First-principles data

## bare Mo(110) surface, C atom (bonded to H, N and C, and to Mo of the surface; one of 2 alike) of intact adsorbed imidazole, coverage 0.89 × 10¹⁴ cm⁻²
r2SCAN ΔSCF on r2SCAN+rVV10 geometries results
remark: its lab check passed, but had no case like this
carbon 1s electron binding energy below the Fermi level after calibration against a single experimental peak: 284.67 eV

## bare AlN(101̄0) surface, C atom (in CF; bonded to F, and to N and Al of the surface) of reacted CF2 (split into CF (on Al and N) and F (on Al)), coverage 1.08 × 10¹⁴ cm⁻²
r2SCAN ΔSCF on r2SCAN+rVV10 geometries results
remark: its lab check passed, but had no case like this; other products may be lower; less sure, as electrons probably drifted into a level that the hole pulls down
C 1s core-level binding energy (CLBE, from the surface's pre-adsorption vacuum level, aligned to one measured peak): 291.89 eV

## α-cristobalite SiO₂(101) surface with 4.9 single silanol groups per nm², C atom (in C4H13HfN2O; bonded to 3 H and N; C-N 1.47 Å; one of 3 alike) of the adsorbed product of the step O-Hf(C5H5)(NMe2)2* + H2O → O-Hf(NMe2)2(OH)* + CpH (earlier: HfCp(NMe2)3 binds at O-H and loses NMe2 as HNMe2), coverage 0.61 × 10¹⁴ cm⁻²
r2SCAN ΔSCF on r2SCAN+rVV10 geometries results
remark: its lab check passed, but had no case like this; the product may have lower forms
C 1s core-level binding energy (CLBE, from the surface's pre-adsorption vacuum level, aligned to one measured peak): 290.99 eV

## bare NiAl(110) surface, C atom (bonded to 3 H and Si; one of 3 alike) of intact adsorbed SiHMe3, coverage 1.08 × 10¹⁴ cm⁻²
RPBE ΔSCF on r2SCAN+rVV10 geometries results
remark: its lab check passed, but had no case like this; the hole is probably overscreened in this small cell
carbon 1s electron binding energy below the Fermi level after calibration against a single experimental peak: 284.51 eV